{"compound": "MnGa2", "space_group": "P4/mmm", "method": "r2SCAN+rVV10", "volume per atom [Å3/atom]": 16.1}
{"compound": "tetragonal AgZn2GaS4", "space_group": "#121", "method": "hybrid DFT (HSE06)", "ε(0)": 8.5}